First-principles data

TaTi(100) surface [Cmmm, no. 65], t_film = 9.7 Å / EAM (force field) / surface energy 1.93 J/m²
CoCuP2Y(100) surface [I-4m2, no. 119], t_film = 3.9 Å / DFT (PBE) / surface energy 1.09 J/m²
NbSi4Ti(110) surface [F222, no. 22], t_film = 6.3 Å / DFT (PBE) / surface energy 2.37 J/m²
Ge2HfSn(11-20) surface [R3m, no. 160], t_film = 17.4 Å / DFT (PBE) (remark: doubtful: the cells may differ in a second way, such as a distortion that only some of them made, so their differences needn't come from the stated change) / surface energy -1.00 J/m²
delafossite CuInO2 [R-3m], (10-10) surface, 4.8 Å film / PET-OMat-S+D3(BJ) (machine-learned potential) / surface energy 1.55 J/m²
AlTi(001) surface [C2/m, no. 12], t_film = 4.3 Å / DFT (PBEsol) / surface energy 2.23 J/m²
rock-salt InP(110) surface, t_film = 3.9 Å / revPBE / surface energy 0.35 J/m² [measured: InP (F-43m): surface energy = 0.86 J/m² (single crystal, (110) face, indentation bend fracture)]
tetragonal O2Zr(100) surface, t_film = 9.0 Å / MACE-MPA-0+D3(BJ) (machine-learned potential) / surface energy 1.64 J/m² [measured: O2Zr (tetragonal, P42/nmc): mean surface energy = 0.9 J/m² (powder, nanostructure, surface enthalpy, nanocrystalline, area from XRD crystallite size, oxide melt solution calorimetry)]
MgO [F-43m], (110) surface, 9.8 Å film / DFT (PBEsol) (remark: doubtful: it includes the strain energy of another functional's geometry) / surface energy 1.38 J/m² [measured: MgO (Fm-3m): mean surface energy = 1 J/m² (298 K)]
3C-AlN(110) surface, t_film = 6.2 Å / MS2 (remark: doubtful: it includes the strain energy of another functional's geometry) / surface energy 2.49 J/m²
C2Zr3(0001) surface [R-3c, no. 167], t_film = 5.4 Å / DFT (PBEsol) / surface energy 2.56 J/m²
NiTi(010) surface [P21/m, no. 11], t_film = 6.0 Å / r2SCAN+rVV10 (remark: doubtful: it includes the strain energy of another functional's geometry) / surface energy 2.66 J/m²